DFT results

1. Si3N4 on the polar faces of GaN, Ga atom (bonded to 1 H at 1.80 Å and 4 N at 1.98 to 2.03 Å; bonded to the added H; 4.0 Å into the GaN from the interface at the N face (000-1) of GaN) at interstitial H (charge -1; 4.7 Å into the GaN from the interface at the N face (000-1) of GaN) in a stack: HSE (remark: one small model of the interface) q_IAO(Ga) in the ground state 0.81 e
2. Al2O3/In0.5Ga0.5As(001) with the substrate ending in a cation plane, Ga atom (bonded to 2 O at 1.85 to 1.88 Å and 2 As at 2.43 to 2.44 Å; 1.9 Å from the defect's centre; 1.0 Å into the In0.5Ga0.5As from the interface) at an O vacancy (charge 0; at the interface) in a stack: HSE (remark: one small model of the interface; the alloy is an ordered stand-in; includes a wider rearrangement of the stack; its carriers may lie in a trap of the stack's own; atoms move off their sites) q_IAO(Ga) in the ground state 0.60 e
3. GaN capped with SiO2 on its polar surfaces, Ga atom (bonded to 2 N at 2.14 to 2.17 Å with an angle of 96°; 2.3 Å from the defect's centre; 0.2 Å into the GaN from the interface at the Ga face (0001) of GaN) at an N vacancy (charge -1; 1.3 Å into the GaN from the interface at the Ga face (0001) of GaN) in a stack: HSE (remark: one small model of the interface; atoms move off their sites) q_IAO(Ga) in the ground state 0.36 e
4. commensurately strained Al0.25Ga0.75N on (0001) GaN, Ga atom (bonded to 1 H at 1.83 Å and 4 N at 1.97 to 2.03 Å; bonded to the added H; 1.6 Å into the GaN from the interface at the N face (000-1) of GaN) at interstitial H (charge -1; 2.3 Å into the GaN from the interface at the N face (000-1) of GaN) in a stack: HSE (remark: one small model of the interface; the alloy is an ordered stand-in) q_IAO(Ga) in the ground state 0.83 e
5. GaN(0001) with an overlayer of Al2SiO5, Ga atom (bonded to 4 N at 1.93 to 1.99 Å; 3.4 Å from the defect's centre; 4.2 Å into the GaN from the interface at the N face (000-1) of GaN) at interstitial H (charge +1; 5.4 Å into the GaN from the interface at the N face (000-1) of GaN) in a stack: HSE (remark: one small model of the interface) q_IAO(Ga) in the ground state 0.86 e
6. Al2O3 on GaN(0001), Ga atom (bonded to 2 O at 1.84 to 1.97 Å and 2 N at 1.94 to 1.95 Å; 2.1 Å from the defect's centre; 0.3 Å into the GaN from the interface at the Ga face (0001) of GaN) at interstitial H (charge +1; 1.3 Å into the GaN from the interface at the Ga face (0001) of GaN) in a stack: HSE (remark: one small model of the interface; the glass has partly ordered) q_IAO(Ga) in the ground state 0.98 e